Calculated properties

[PBEsol at r2SCAN's lattice] zircon-type HfO4Si, aluminum-silicon pair (Al_Si–Si_Hf), charge state -2, C1 symmetry: mean separation of the defect's aluminum atom from 4 neighbouring oxygen atoms = 1.738 angstrom
[RPBE at r2SCAN's lattice] C-type O3Y2, aluminum-vacancy pair (Al_Y–V_O), charge state +1, C1 symmetry: mean separation of the defect's aluminum atom from 4 neighbouring oxygen atoms = 1.871 angstrom